{"formula": "diffusion of the substitutional Mn–Al-vacancy pair along the Σ3 (111)[1-10] STGB of CsCl-type RhAl", "xc": "DFT-PBEsol", "remark": "not checked against measurements", "migration barrier (along [1-10]) [eV]": 2.60, "migration barrier (along [11-2]) [eV]": 2.60, "migration barrier in the easiest direction minus the bulk's [eV]": -0.19, "migration barrier in the easiest direction minus the bulk's, plus the segregation energy [eV]": -1.18}
{"formula": "diffusion of the pair of substitutional W and a vacancy on Si sites along the (211) twin boundary in C11b MoSi2", "xc": "DFT-r2SCAN", "remark": "not checked against measurements", "migration barrier (along [1-20]) [eV]": 3.09, "migration barrier (along [21-5]) [eV]": 3.64, "migration barrier in the easiest direction minus the bulk's [eV]": 1.98}